First-principles data

Calculations on Y4HfNi5 [P4/mmm] with r²SCAN yield a heat of formation of -0.37 eV per atom.
With GGA-PBEsol, we obtain for monoclinic ordered SrMg0.5Cd1.5 [Cm, no. 8] (on the lattice of Sr2MgAl3) a bulk modulus of 50 GPa.
Calculations on tetragonal ordered Fe3Sn0.5Si0.5 [P4/mmm, no. 123] (+3.6% uniaxial strain along [110]) with r²SCAN yield a calculated bandgap energy of 0.00 eV.
With PET-OMat-S+D3(BJ) (machine-learned potential), we obtain for tetragonal Ga2S3 [I41md, no. 109] (+2% uniaxial strain along [001], other dimensions held) a strain energy of 1.415 meV per atom and a uniaxial stress (tension positive) of 0.950 GPa.
Calculations on tetragonal ordered CsBaP0.5As0.5 [P4mm, no. 99] with AM05 yield a harmonic mean of the directional hole effective masses of 1.027 m_0.
Calculations on monoclinic Sc3InGa2Al4Sb10 [C2, no. 5] with GGA-PBEsol yield a heat of formation of -0.16 eV per atom.
With GGA-PBEsol, we obtain for Y2C3 [I-43d] an atomic volume of 13.4 Å³ per atom.
With HSE, we obtain for trigonal LaPtSbO6 [P-31c, no. 163] a calculated bandgap energy of 4.24 eV.